{"formula": "Ga3P2Sb", "sg": "Imm2, #44", "case": "(010) slab, t_film = 6.1 Å", "xc": "RPBE", "surface energy [J/m2]": 0.65}
{"formula": "rock salt yttrium monoselenide", "case": "(001) slab, t_film = 8.5 Å", "xc": "DFT (PBEsol)", "surface energy [J/m2]": 0.54}
{"formula": "alpha-HgNa", "case": "(001) slab, t_film = 5.3 Å", "xc": "PBEsol+D3(BJ)", "remark": "doubtful: it includes the strain energy of another functional's geometry", "surface energy [J/m2]": 0.61}
{"formula": "Au2Ni3", "sg": "R-3m, #166", "case": "(10-11) slab, t_film = 4.7 Å", "xc": "EAM (force field)", "surface energy [J/m2]": 1.38}
{"formula": "Nb3VC2N2", "sg": "P-6m2", "case": "(11-20) surface, 7.3 Å film", "xc": "DFT (PBE)", "surface energy [J/m2]": 1.63}
{"formula": "bismuth(III) phosphate", "sg": "Cmcm, #63", "case": "(100) slab, t_film = 10.5 Å", "xc": "WC", "remark": "doubtful: it includes the strain energy of another functional's geometry", "surface energy [J/m2]": 0.43}
{"formula": "Pb2SeTe", "sg": "R-3m", "case": "(11-20) surface, 8.8 Å film", "xc": "DFT-LDA", "surface energy [J/m2]": 0.43}
{"formula": "lithium carbodiimide", "sg": "I4/mmm, #139", "case": "(100) slab, t_film = 5.6 Å", "xc": "MACE-MPA-0 (machine-learned potential)", "surface energy [J/m2]": 0.49}
{"formula": "ScAlO3", "sg": "R-3", "case": "(11-20) surface, 7.5 Å film", "xc": "DFT-LDA", "surface energy [J/m2]": 1.82}
{"formula": "In", "sg": "Im-3m", "case": "(110) surface, 5.4 Å film", "measured": "In (I4/mmm): mean surface energy = 0.6 J/m²", "xc": "LDA (VWN)", "remark": "doubtful: it includes the strain energy of another functional's geometry", "surface energy [J/m2]": 0.53}
{"formula": "alpha-quartz germanium oxide", "sg": "P3121, #152", "case": "(0001) slab, t_film = 7.7 Å", "xc": "PET-OMAD-S (machine-learned potential)", "surface energy [J/m2]": 0.86}
{"formula": "YBaAs", "sg": "I4/mmm, #139", "case": "(100) slab, t_film = 6.7 Å", "xc": "DFT (PBE)", "surface energy [J/m2]": 0.24}
{"formula": "MgCaO4", "sg": "P21/c, #14", "case": "(001) slab, t_film = 5.2 Å", "xc": "MACE-MPA-0+D3(BJ) (machine-learned potential)", "surface energy [J/m2]": 0.92}
{"formula": "TiRu", "sg": "Pm-3m, #221", "case": "(110) slab, t_film = 8.6 Å", "xc": "SevenNet-0 (machine-learned potential)", "surface energy [J/m2]": 1.58}
{"formula": "Ni2TlSe2", "sg": "I4/mmm", "case": "(101) surface, 11.0 Å film", "xc": "DFT (PBEsol)", "surface energy [J/m2]": 0.47}
{"formula": "La3LuO6", "sg": "P3m1", "case": "(11-20) surface, 7.7 Å film", "xc": "DFT (PBE)", "surface energy [J/m2]": 0.87}
{"formula": "Cd2SrSb2", "sg": "P-3m1, #164", "case": "(11-20) slab, t_film = 9.6 Å", "xc": "PET-OMat-S (machine-learned potential)", "surface energy [J/m2]": 0.40}
{"formula": "RhPt", "sg": "P4/mmm", "case": "(101) surface, 20.3 Å film", "xc": "MACE-MPA-0 (machine-learned potential)", "surface energy [J/m2]": 1.79}
{"formula": "lautite (CuAsS)", "sg": "Pnma, #62", "case": "(010) slab, t_film = 7.7 Å", "xc": "DFT (PBE)", "surface energy [J/m2]": 0.37}
{"formula": "CuPt-type Ga2AsSb", "case": "(11-20) slab, t_film = 6.3 Å", "xc": "DFT (PBE)", "surface energy [J/m2]": 0.51}
{"formula": "NiFeB", "sg": "Fmmm, #69", "case": "(110) slab, t_film = 7.1 Å", "xc": "DFT-LDA", "remark": "doubtful: it includes the strain energy of another functional's geometry", "surface energy [J/m2]": 3.08}
{"formula": "Cd3MgSSe3", "sg": "R3m, #160", "case": "(11-20) slab, t_film = 4.2 Å", "xc": "SevenNet-l3i5 (machine-learned potential)", "surface energy [J/m2]": 0.27}
{"formula": "CuPt-ordered In2PAs", "case": "(11-20) slab, t_film = 4.2 Å", "xc": "DFT (PBE)", "remark": "doubtful: it includes the strain energy of another functional's geometry", "surface energy [J/m2]": 0.40}
{"formula": "Ni2HfSi2", "sg": "I4/mmm, #139", "case": "(100) slab, t_film = 3.7 Å", "xc": "DFT (PBE)", "remark": "doubtful: it includes the strain energy of another functional's geometry", "surface energy [J/m2]": 2.08}